Simulation summary

Within r2SCAN+rVV10, surface-hydroxylated hexagonal La$_{2}$O$_{3}$(0001) with a rearranged, OH-bearing structure, after replacement of 0.8 × 10¹⁴ OH/cm² with Br (surface unit cell of 1.20 nm²) (remark: from a provisional projection) is found to have a mean Br-La ICOHP for added bromine bonded to 3 La of -1.57 eV and a mean Br-La bond order (ICOBI) for added Br bonded to 3 La of 0.27.